First-principles data

formula  space group  case  functional  remark  result
Zn7HfTaO4N5  Cc  (010) surface  DFT-r2SCAN  on (010), C next to Hf, H to Hf and O  barrier to splitting gaseous CH4 in r2SCAN 0.06 eV; barrier to splitting adsorbed CH4 in r2SCAN 0.61 eV; transition-state energy for splitting CH4 in r2SCAN 0.06 eV
KW5ReAsTe7 (001)  P1  -  DFT-r2SCAN  on the K side of (001), next to Re  barrier to splitting gaseous CH4 in r2SCAN 0.69 eV; barrier to splitting adsorbed CH4 in r2SCAN 0.81 eV; transition-state energy for splitting CH4 in r2SCAN 0.69 eV
Na26Li2Mg24RhBi25  P2  (010) surface  DFT-r2SCAN  on the second side of (010), next to Rh  barrier to splitting gaseous CH4 in r2SCAN 0.29 eV; barrier to splitting adsorbed CH4 in r2SCAN 0.39 eV; transition-state energy for splitting CH4 in r2SCAN 0.29 eV; energy of CH4's fragments side by side in r2SCAN -0.99 eV
Ca3Ni3Bi4 (110)  I-43d  -  DFT-r2SCAN  on (110), next to Ni  barrier to splitting gaseous CH4 in r2SCAN 0.91 eV; barrier to splitting adsorbed CH4 in r2SCAN 1.13 eV; transition-state energy for splitting CH4 in r2SCAN 0.91 eV
NiB  Cmcm  (111) surface  DFT-r2SCAN  on (111), C next to B, H to B and Ni  barrier to splitting gaseous CH4 in r2SCAN 1.26 eV; barrier to splitting adsorbed CH4 in r2SCAN 1.32 eV; transition-state energy for splitting CH4 in r2SCAN 1.26 eV; energy of CH4's fragments side by side in r2SCAN 0.13 eV
Ni4IrCu9Ga2 (041)  Cmmm  -  DFT-r2SCAN  on (041), next to Ir  barrier to splitting gaseous CH4 in r2SCAN 0.35 eV; transition-state energy for splitting CH4 in r2SCAN 0.35 eV
LaTh2Ni  Pnma  (010) surface  DFT-r2SCAN  on (010), next to Th  barrier to splitting gaseous CH4 in r2SCAN 0.70 eV; barrier to splitting adsorbed CH4 in r2SCAN 0.80 eV; transition-state energy for splitting CH4 in r2SCAN 0.70 eV
Mg2GeSiN4  Pc  (010) surface  DFT-r2SCAN  on (010), C next to Mg, H to Mg and N  barrier to splitting gaseous CH4 in r2SCAN 0.29 eV; barrier to splitting adsorbed CH4 in r2SCAN 0.52 eV; transition-state energy for splitting CH4 in r2SCAN 0.29 eV
Ti5Re3Ru  P3m1  (0001) surface  DFT-r2SCAN  on the second side of (0001), C next to Ti, H to Re and Ti  barrier to splitting gaseous CH4 in r2SCAN 0.42 eV; barrier to splitting adsorbed CH4 in r2SCAN 0.66 eV; transition-state energy for splitting CH4 in r2SCAN 0.42 eV; energy of CH4's fragments side by side in r2SCAN -0.29 eV
Rh5Bi8 (100)  P-1  -  DFT-r2SCAN  on (100), next to Rh  barrier to splitting gaseous CH4 in r2SCAN 0.40 eV; barrier to splitting adsorbed CH4 in r2SCAN 0.72 eV; transition-state energy for splitting CH4 in r2SCAN 0.40 eV; energy of CH4's fragments side by side in r2SCAN 0.26 eV
Pd4Te  P-421c  (102) surface  DFT-r2SCAN  on (102), next to Pd  barrier to splitting gaseous CH4 in r2SCAN 0.65 eV; barrier to splitting adsorbed CH4 in r2SCAN 0.89 eV; transition-state energy for splitting CH4 in r2SCAN 0.65 eV
Pd4Se (112)  P-421c  -  DFT-r2SCAN  on the Pd side of (112), next to Pd  barrier to splitting gaseous CH4 in r2SCAN 0.65 eV; barrier to splitting adsorbed CH4 in r2SCAN 0.78 eV; transition-state energy for splitting CH4 in r2SCAN 0.65 eV; energy of CH4's fragments side by side in r2SCAN 0.23 eV
SrTiN2 (001)  P4/nmm  -  DFT-r2SCAN  on (001), C next to Sr, H to N and Sr  barrier to splitting gaseous CH4 in r2SCAN 0.64 eV; barrier to splitting adsorbed CH4 in r2SCAN 0.77 eV; transition-state energy for splitting CH4 in r2SCAN 0.64 eV
Ni3PtSi4 (012)  P21/m  -  DFT-r2SCAN  on (012), C next to Si, H to Pt and Si  barrier to splitting gaseous CH4 in r2SCAN 1.11 eV; transition-state energy for splitting CH4 in r2SCAN 1.11 eV
Cu4Si (110)  P213  -  DFT-r2SCAN  on (110), next to Cu  barrier to splitting gaseous CH4 in r2SCAN 1.31 eV; barrier to splitting adsorbed CH4 in r2SCAN 1.38 eV; transition-state energy for splitting CH4 in r2SCAN 1.31 eV
Sc5Ni3 (101)  Pnma  -  DFT-r2SCAN  on (101), next to Sc  barrier to splitting gaseous CH4 in r2SCAN 0.35 eV; barrier to splitting adsorbed CH4 in r2SCAN 0.57 eV; transition-state energy for splitting CH4 in r2SCAN 0.35 eV
HfNi8InGa6  Pm-3m  (110) surface  DFT-r2SCAN  on the HfNi4InGa2 side of (110), C next to Hf, H to Hf and Ni  barrier to splitting gaseous CH4 in r2SCAN 0.58 eV; barrier to splitting adsorbed CH4 in r2SCAN 0.88 eV; transition-state energy for splitting CH4 in r2SCAN 0.58 eV; energy of CH4's fragments side by side in r2SCAN 0.08 eV
IrPt14CuSi8  P-42m  (001) surface  DFT-r2SCAN  on the second side of (001), next to Pt  barrier to splitting gaseous CH4 in r2SCAN 1.39 eV; transition-state energy for splitting CH4 in r2SCAN 1.39 eV; energy of CH4's fragments side by side in r2SCAN 0.81 eV
Al2VO4 (110)  P4122  -  DFT-r2SCAN  on (110), C next to V, H to Al and V  barrier to splitting gaseous CH4 in r2SCAN 0.87 eV; barrier to splitting adsorbed CH4 in r2SCAN 1.13 eV; transition-state energy for splitting CH4 in r2SCAN 0.87 eV
Sc2CoGa  Fm-3m  (110) surface  DFT-r2SCAN  on (110), C next to Sc, H to Co and Sc  barrier to splitting gaseous CH4 in r2SCAN 0.17 eV; barrier to splitting adsorbed CH4 in r2SCAN 0.42 eV; transition-state energy for splitting CH4 in r2SCAN 0.17 eV